Calculated properties

DFT-HSE06 gives a neutral missing Ca atom in Rb₂CaMgSb₂ (space group P4̄m2) (24-atom supercell, elemental reference states) (remark: doubtful: it includes the strain energy of another functional's geometry) a defect formation energy of 3.90 eV.
DFT-PBEsol predicts that the (010) surface of Zr2N2O (space group C2/m) (8.5 Å film) has a surface energy of 1.23 J/m².
SCAN predicts that a (010)-oriented surface of ordered PbS₀.₂₅Se₀.₇₅ (space group C2/m) (thickness t = 6.4 Å) has an ionization potential of 4.58 eV.
DFT-r2SCAN gives neutral interstitial Sn in Sr₂Pt₄Ga₃Sn (space group P4̄m2) (cell size N_atoms = 30) (remark: doubtful: a label or description may not fit the structure that was computed) a density of states within about 0.4 eV of the Fermi level of 0.406 states/eV per atom.
DFT-r2SCAN gives a (110)-oriented surface of PtNi₂CuAl₂ (space group P4mm) (thickness t = 4.1 Å) a surface energy of 1.67 J/m².
DFT-PBEsol predicts that a (001)-oriented surface of Nb₅Se₄ (space group I4/m) (thickness t = 5.1 Å) (remark: doubtful) has a density of states within about 0.2 eV of the Fermi level of 0.690 states/eV per atom.
GW (G0W0@r²SCAN) gives CrPO₄F (space group C2/c) a computed widest gap near the Fermi level of 0.883 eV.
DFT-r2SCAN predicts that Zr₆C₅O (space group C2/m) has an energy of formation of -1.43 eV per atom.
DFT-PBEsol predicts that Cr₂Pt₆B (space group Fm3̄m) (remark: without LO-TO splitting) has a top optical phonon of 638 cm⁻¹.
HSE03 predicts that Ni2CuAl5 (space group R3m) has a computed band gap of 0.00 eV.
evGW0@r²SCAN gives SrRuOsO₆ (space group P312) (remark: doubtful: the run may have ended in a false, metastable or unconverged electronic or spin state) a computed widest gap near the Fermi level of 0.364 eV and a computed gap between filled and empty levels of 0.364 eV.
PET-OMat-S (machine-learned potential) gives MnPtCu₂ (space group I4/mmm) an elastic constant C44 of 84.21 GPa, a Poisson's ratio (Hill average) of 0.318, a longitudinal speed of sound in a polycrystal of 4.420 km/s, a transverse speed of sound in a polycrystal of 2.282 km/s and an elastic Debye temperature of 320.4 K.
Stillinger-Weber (force field) gives ordered Cd₀.₆Hg₀.₄Se₀.₂Te₀.₈ (space group R3m) a lowest optical phonon at the zone centre (negative if imaginary) of 25.97 cm⁻¹.
DFT-r2SCAN gives a Si substitutional on N (site 1 of 4) in ordered Hf₀.₅Ti₂.₅N₂O₃ (space group Cm) (1 out of 12) a lattice constant a of 10.02 Å, a lattice constant b of 3.905 Å, a lattice constant c of 9.993 Å, a mean distance from the doped site to its 4 nearest neighbours of 2.479 Å and a change in volume per atom of 3.055 %.
SevenNet-l3i5 (machine-learned potential) predicts that a Sc substitutional on Fe (next to 8 Fe) in D03 Fe₃Ga (space group Fm3̄m) (1 out of 24) has a substitution energy of 0.35 eV.
DFT-HSE06 gives Mo substituting for Si in Cu2HgSiS4 (space group Pmn21) (1 in 4) a computed widest gap near the Fermi level of 1.271 eV, a computed gap between filled and empty levels of 1.271 eV, a net spin moment of the cell of 2 μB and a largest spin moment on one atom of 1.537 μB.
BLYP gives a (110)-oriented surface of SrPbSe₂ (space group P4/mmm) (thickness t = 18.4 Å) (remark: doubtful: it includes the strain energy of another functional's geometry) a surface energy of 0.09 J/m².
DFT-r2SCAN predicts that a Ga substitutional on Au (site 1 of 2) in YAu₃ (space group Pmmn) (1 out of 24) has a substitution energy of 0.28 eV.
DFT-PBEsol predicts that Ti₂Al₃ (space group I4/mmm) has a computed band gap of 0.00 eV.
DFT-PBEsol predicts that a (010)-oriented surface of GaAlSSe₂ (space group Cc) (thickness t = 11.5 Å) has a computed smallest direct gap of 1.989 eV.
r²SCAN+D3(BJ) predicts that a vanadium substitutional on Hf (site 1 of 3) in ordered Hf₀.₆Ti₀.₄Se₁.₈Te₀.₂ (space group P3m1) (1 out of 9) has a lattice constant a of 3.675 Å, a lattice constant c of 30.90 Å, a mean distance from the doped site to its 6 nearest neighbours of 2.565 Å and a change in volume per atom of -1.581 %.
PET-OMat-S+D3(BJ) (machine-learned potential) gives PbCd2SeTe2 (space group Cm) an energy of formation of -0.32 eV per atom.
r²SCAN+D3(BJ)-ATM predicts that a (100)-oriented surface of Ca₂Cu₂Ga (space group Immm) (thickness t = 4.2 Å) has a work function of 2.86 eV.
r²SCAN+SOC predicts that the (110) surface of Hf5CN4 (space group I4/mmm) (9.0 Å film) has a computed band gap of 0.00 eV.
HSE12 predicts that a (001)-oriented surface of Sc₂InN (space group Cmcm) (thickness t = 6.7 Å) has a density of states within about 0.2 eV of the Fermi level of 0.300 states/eV per atom.
DFT-PBEsol gives a Ge substitutional on O in cubic cerium dioxide (1 out of 32) a computed widest gap near the Fermi level of 1.805 eV and a computed gap between filled and empty levels of 0.000 eV. In experiments on undoped CeO2 (cubic, Fm-3m), the band gap is 3.2 eV.
DFT-r2SCAN predicts that Pd6Ga6AlCd2 (space group R-3) has a computed band gap of 0.00 eV.
PET-OMat-S (machine-learned potential) gives Ca₃AuIn₃Ge₂ (space group P6̄2m) a volume of 24.3 Å³ per atom.
EAM (force field) gives Co₃NiCu₂ (space group P6̄m2) (remark: without LO-TO splitting) a top optical phonon of 304 cm⁻¹.
DFT (LDA) predicts that a (100)-oriented surface of MgMnSi (space group P4/nmm) (thickness t = 5.7 Å) has a net moment of 0.79 μB per atom.
DFT-PBEsol predicts that a (101̄0)-oriented film of YNb₂B₆ (thickness ≈ 14 Å, indexed as {11-20} in the underlying hexagonal cell) has a density of states within about 0.2 eV of the Fermi level of 0.242 states/eV per atom.
DFT-r2SCAN predicts that a (101)-oriented surface of TiNb₂B₂ (space group P4/mbm) (thickness t = 11.5 Å) has a work function of 3.64 eV.